Ge2PdPt (#31), (010) face, film thickness 17.4 Å / GGA-PBEsol / density of electronic states g(E) within roughly 0.2 eV on either side of the Fermi level 0.386 states/eV per atom
TiWNi4 (C2/m), (100) surface, 7.7 Å film / revPBE (remark: doubtful: it includes the strain energy of another functional's geometry) / E_surf 2.58 J m-2
AuPd (#166) / GGA-PBE / lattice constant a 2.873 Å / length of lattice vector c 13.92 Å
TiO2-II (Pbcn), (100) surface, 9.1 Å film / GGA-PBE (remark: doubtful: it includes the strain energy of another functional's geometry) / E_surf 1.22 J m-2 [experiment: TiO2 (rutile, P42/mnm): mean surface energy = 2.2 J/m² (calorimetry)]
2H-Te2W, 2D sheet, N = 4 layers / rev-vdW-DF2 / mean nearest-neighbor separation 2.736 Å
H-phase CSTi2, (11-20) face, film thickness 6.3 Å / r²SCAN / workfunction 3.92 eV
ClK, (110) surface slab, roughly 9 Å in thickness, outermost K sites occupied by Na / GGA-PBEsol / ionisation energy 6.32 eV
ScGaO3 (R3c), (11-20) surface, 5.2 Å film / DFT-LDA / electron affinity 3.89 eV
LiIn2 (P-3m1), (0001) surface, 7.2 Å film / PBE+D3(BJ) (remark: doubtful: the k-mesh, or the interpolation on it, may be too coarse) / workfunction 4.11 eV
wurtzite CdS (#186) / GGA-PBEsol / calculated electronic band gap 1.16 eV [experiment: band gap = 2.42 eV (bulk)]
N2SiZn (#160), sulfur dopant on a nitrogen site (SN) (next to 1 Si), on 1 of 14 sublattice sites / DFT-LDA (remark: doubtful: it includes the strain energy of another functional's geometry) / energy of substitution 2.49 eV
MgO3Sn2 (#67), 2D sheet, N = 2 layers / DFT-LDA / electron affinity 3.74 eV
GeO8TiZr2 (#8), nitrogen dopant on an oxygen site (NO) (site 6 of 8), 6.25% N-doped / GGA-PBEsol / lattice constant a 11.95 Å / unit-cell edge length b 3.855 Å / length of lattice vector c 7.354 Å / average distance from the impurity site to the 3 nearest atoms 2.112 Å / relative variation of the volume per atom 1.679 %
AuBr (P42/ncm), sheet, 2 layers / PBE+D3(BJ) / ionisation energy 5.30 eV
ordered GaP0.5As0.5 (#156) / GGA-PBEsol / calculated electronic band gap 0.64 eV [experiment: GaP0.5As0.5 (alloy, F-43m): band gap = 2.05 eV]
NiSeTe (#156), neutral vacancy on the tellurium sublattice (VTe), 27-site supercell / optB88-vdW / density of electronic states g(E) within roughly 0.4 eV on either side of the Fermi level 0.551 states/eV per atom